baddeleyite-type HfO$_{2}$, ($\mathrm{Sc_{Hf}}$–$\mathrm{Li_{i}}$) defect complex, charge +1, spin 1/2, about C1 symmetry, nucleus: Sc with 7 O at 2.04 to 2.27 Å and 1 Li at 2.43 Å, part of the defect, 2.19 Å from the atom with the most spin / PBEsol on HSE06 geometries (remark: not checked against measurements) / quadrupole coupling eQVzz/h of ⁴⁵Sc 9.35 MHz
GaN, ($\mathrm{Sc_{Ga}}$–$\mathrm{N_{i}}$) defect complex, charge +1, spin 1, about Cs symmetry, nucleus: Sc with 6 N at 2.03 to 2.64 Å, part of the defect, 2.12 Å from the atom with the most spin / DD-PBE0 on HSE06 geometries (remark: not checked against measurements) / quadrupole coupling eQVzz/h of ⁴⁵Sc -41.4 MHz